Computed values

formula	case	functional	result
clean W(110)	reaction HfCp2Cl2 → C10H9Cl2Hf* + H* (by C-H scission; HfCp2Cl2 = dichlorobis(cyclopentadienyl)hafnium) at a full inhibitor layer of aniline (bound by aniline → C6H6N* + ½ H2; 2.7 per nm²), cell footprint 1.48 nm²	r2SCAN+rVV10	d(C–H) of the reacting pair at the TS 1.60 Å; d(H–W) of the reacting pair at the TS 1.78 Å; d(C–W) of the reacting pair at the TS 2.31 Å
clean Ru(0001)	reaction Ru(EtCp)2 → C14H17Ru* + H* (by C-H scission; Ru(EtCp)2 = bis(ethylcyclopentadienyl)ruthenium) at a full inhibitor layer of 1-hexene (bound by BuCHCH2 → C6H11* + ½ H2; 4.4 per nm²), cell footprint 1.57 nm²	r2SCAN+rVV10	d(C–H) of the reacting pair at the TS 1.58 Å; d(H–Ru) of the reacting pair at the TS 2.40 Å; d(C–Ru) of the reacting pair at the TS 2.34 Å